ScGe3O6H3 (R3m) / DFT (PBEsol) / harmonic average of the effective mass of holes over crystal directions 3.409 mₑ
ScAl2N3 (Amm2) / DFT (PBEsol) / harmonic average of the effective mass of holes over crystal directions 0.420 mₑ
chalcopyrite silver aluminum telluride, +3% (100) biaxial strain, out-of-plane dimension fixed / DFT (PBEsol) / harmonic average of the effective mass of holes over crystal directions 0.216 mₑ / energy difference ΔE with respect to the unstrained lattice 16.18 meV atom⁻¹ / average in-plane normal stress (+ tensile, − compressive) 2.826 GPa
Mg₂N₃Ta (C2/c, no. 15), +0.75% strain applied along the [010] axis / mBEEF / harmonic average of the effective mass of holes over crystal directions 0.608 mₑ / energy difference ΔE with respect to the unstrained lattice 0.213 meV atom⁻¹ / applied uniaxial stress (σ > 0 for tension) 0.980 GPa
Ca₂O₃Pb (P-3m1, no. 164) / DFT (PBEsol) / harmonic average of the effective mass of holes over crystal directions 0.656 mₑ / polycrystalline shear modulus in the Voigt-Reuss-Hill approximation 62.95 GPa / Young's modulus (Voigt–Reuss–Hill average) 158.3 GPa / elastic tensor component C11 186.6 GPa / elastic tensor component C12 61.78 GPa
C₅H₄N₂O₃S₂ (P-1, no. 2), ε_biax = -2.4% in the (001) plane / HSE06+D3(BJ) (remark: doubtful) / harmonic average of the effective mass of holes over crystal directions 1.709 mₑ
Be₄CdS₂Se₃ (Imm2, no. 44) / r²SCAN+rVV10 (remark: doubtful) / harmonic average of the effective mass of holes over crystal directions 0.563 mₑ
InPSZn (R3m, no. 160) / DFT (PBEsol) / harmonic average of the effective mass of holes over crystal directions 0.203 mₑ